First-principles data

cubic CoPtZnGa (space group F4̄3m) by DFT (r2SCAN) → Fermi-level DOS projected onto Co 3d orbitals (per eV per Co atom) 0.31, Fermi-level DOS projected onto Pt 5d orbitals (per eV per Pt atom) 0.13, Fermi-level DOS projected onto Zn 3d orbitals (per eV per Zn atom) 0.011, Fermi-level DOS projected onto Ga 4s orbitals (per eV per Ga atom) 0.036, Fermi-level DOS projected onto Ga 4p orbitals (per eV per Ga atom) 0.20
orthorhombic BaIr₂Si₂ (space group Fddd) by DFT (r2SCAN) → real part of the dielectric constant at a wavelength of 633 nm 4.9, imaginary permittivity ε″ at 633 nm 7.4
orthorhombic CsSi₃O₆(OH) (space group P2₁2₁2₁) by hybrid DFT (HSE06) → calculated energy gap 6.64 eV
Mg3Ag4Ga4 (space group C2/m) by DFT (r2SCAN) → CIE 1976 lightness 88, CIELAB a* 0.00, CIELAB b* (+ yellow, − blue) 0.00, chroma in the CIE L*a*b* colour space 1
rhombohedral Hf₂WAl₃ (space group R3̄m) by DFT (r2SCAN) → enthalpy of formation -0.40 eV/atom
triclinic C₂₀H₁₁Cl₂F₃N₄ (space group P1̄) by r²SCAN+rVV10 → average QTAIM atomic volume of C 10.0 Å3, average QTAIM atomic volume of H 6.6 Å3, average QTAIM atomic volume of N 16.5 Å3, average QTAIM atomic volume of Cl 29.7 Å3, average QTAIM atomic volume of F 15.6 Å3
tetragonal TlPO₃ (space group P4̄2₁c) by r²SCAN + SOC → spin-orbit-induced spin splitting in the valence band 0.00 meV, conduction band spin-splitting energy 52 meV
T2-phase Ta₅GeB₂ by DFT (r2SCAN) → ε2 at 0.5 eV excluding the intraband (Drude) term 33, ε2 at 0.75 eV excluding the intraband (Drude) term 29, ε2 at 1 eV excluding the intraband (Drude) term 33, ε2 at 1.25 eV excluding the intraband (Drude) term 34, ε2 at 1.5 eV excluding the intraband (Drude) term 27, ε2 at 2 eV excluding the intraband (Drude) term 21
orthorhombic BaZnO₂ (space group Cmcm) by DFT (r2SCAN) → energy spacing of the two uppermost valence bands 0.11 eV
Ca3Rh4Sn13 (space group Pm-3n) by DFT (r2SCAN) → distance between the nearest rhodium and tin atoms 2.67 Å, nearest-neighbour Sn–Sn distance 3.00 Å, distance between the nearest calcium and tin atoms 3.42 Å
tetragonal HfNb₂ (space group I4/mmm) by DFT (r2SCAN) → ρ × λ (worst axis) 10.1 ×10⁻¹⁶ Ω m²
Zr9VO20 (space group P1) by r²SCAN+U → Pugh ratio (K/G) 2.54, longitudinal wave velocity 6.22 km/s, vt 3.16 km/s, average speed of sound 3.54 km/s, Debye temperature 466 K, κph,min 1.4 W/mK